α-Ca2SiO4 (P-3m1): calculated and measured properties

Density
- expt.: 2.96 g/cm³ (α, 1773 K, X-ray powder diffraction)
- calculated, r2SCAN meta-GGA: 2.93 g/cm³
- calculated, DFT (PBEsol): 3.169 g/cm³

Lattice constant c
- expt.: 7.307 Å (α, 1773 K, X-ray powder diffraction)
- expt.: 7.311 Å (α, 1773 K, X-ray powder diffraction)
- calculated, r2SCAN meta-GGA: 6.773 Å
- calculated, DFT (PBEsol): 6.749 Å

Lattice constant a
- expt.: 5.526 Å (α, 1773 K, X-ray powder diffraction)
- calculated, r2SCAN meta-GGA: 5.571 Å
- calculated, DFT (PBEsol): 5.557 Å